DFT results

AcBi16Sc15O48 (R3) | r2SCANh | calculated electronic band gap Eg with SOC included 3.57 eV | density 7.38 g/cm^3 | decomposition energy ΔEd (compound minus competing phases) 56 meV per atom
Mg8Hg7CdZn16S32 (P-42m, #111) | r2SCANh | calculated electronic band gap Eg with SOC included 2.73 eV | density 4.52 g/cm^3 | decomposition energy ΔEd (compound minus competing phases) 28 meV per atom
Sc31AsO64 (Cm, #8) | DFT-HSE06 | calculated electronic band gap Eg with SOC included 4.24 eV
Rb24PbCd7I40 (I-4m2, #119) | HSEsol | calculated electronic band gap Eg with SOC included 3.01 eV | density 4.27 g/cm^3 | decomposition energy ΔEd (compound minus competing phases) 28 meV per atom
Ba15PbCu32O32 (I-4m2, #119) | DFT-HSE06 | calculated electronic band gap Eg with SOC included 2.59 eV | density 6.01 g/cm^3 | decomposition energy ΔEd (compound minus competing phases) 6 meV per atom
Zn7Sn(O2)8 (R-3, #148) | r2SCANh | calculated electronic band gap Eg with SOC included 2.79 eV | density 5.65 g/cm^3 | decomposition energy ΔEd (compound minus competing phases) 432 meV per atom
Ag8Cd15Ga8SnS32 (P1, #1) | HSEsol | calculated electronic band gap Eg with SOC included 1.52 eV | density 4.81 g/cm^3 | decomposition energy ΔEd (compound minus competing phases) 16 meV per atom
Ba15Zr4Ti12GeO48 (Cm, #8) | DFT-HSE06 | calculated electronic band gap Eg with SOC included 3.24 eV | density 5.97 g/cm^3 | decomposition energy ΔEd (compound minus competing phases) 20 meV per atom